Simulation summary

Compound	Space group	System	Theory	Electronic DOS in a window of about ±0.4 eV centered on the Fermi energy [states/eV per atom]
MoAl5	R-3c	-	r2SCAN meta-GGA	0.254
Zr3NbO	R-3m, #166	nitrogen incorporated on the oxygen sublattice, 1 of 7 replaced	r2SCAN+D3(BJ)-ATM	0.694
D022 TaAl3	I4/mmm	Mg substituting for Al (site 1 of 2), 1 in 27	BEEF-vdW	0.210
Ni4Cu3Zn	I4/mmm	-	HSE06 hybrid DFT	0.497
Sr6AuN	C2/m, #12	-	rev-vdW-DF2	0.772
TiO	P-62m	Ge substituting for Ti (6-fold site), 1 in 18	HSE06 hybrid DFT	0.098
Mg2Au4CuSn	R-3m, #166	-	DFT (PBEsol)	0.285
Ta2Mo3CrC6	P3m1, #156	neutral molybdenum vacancy (site 2 of 3), 48-atom simulation cell	r2SCAN meta-GGA	0.448